YbPdAl2 (space group Cmcm); r2SCAN; mean Bader basin volume (Yb) 16.5 Å³; mean Bader basin volume (Pd) 30.4 Å³; mean Bader basin volume (Al) 14.5 Å³
rock salt YP (space group Fm-3m); r2SCAN; mean Bader basin volume (Y) 15.0 Å³; mean Bader basin volume (P) 30.9 Å³
AgPtSbS3 (space group P212121); r2SCAN; mean Bader basin volume (Ag) 20.6 Å³; mean Bader basin volume (Pt) 21.5 Å³; mean Bader basin volume (Sb) 23.6 Å³; mean Bader basin volume (S) 22.5 Å³
Ni3ZnGa3 (space group Ia-3d); r2SCAN; mean Bader basin volume (Ni) 12.4 Å³; mean Bader basin volume (Zn) 12.3 Å³; mean Bader basin volume (Ga) 13.7 Å³
Pd5Zn3 (space group Pbam); r2SCAN; mean Bader basin volume (Pd) 16.2 Å³; mean Bader basin volume (Zn) 11.0 Å³
intermetallic Y2TiPt3Ga4 (space group P-4m2); r2SCAN; mean Bader basin volume (Y) 15.7 Å³; mean Bader basin volume (Ti) 11.6 Å³; mean Bader basin volume (Pt) 26.0 Å³; mean Bader basin volume (Ga) 16.0 Å³
B6 Ba2 Eu1 O12 (space group R-3); r2SCAN; mean Bader basin volume (Ba) 25.3 Å³; mean Bader basin volume (Eu) 18.7 Å³; mean Bader basin volume (B) 1.7 Å³; mean Bader basin volume (O) 16.5 Å³
intermetallic NiRhZnSn (space group F-43m); r2SCAN; mean Bader basin volume (Ni) 12.7 Å³; mean Bader basin volume (Rh) 17.4 Å³; mean Bader basin volume (Zn) 11.5 Å³; mean Bader basin volume (Sn) 15.8 Å³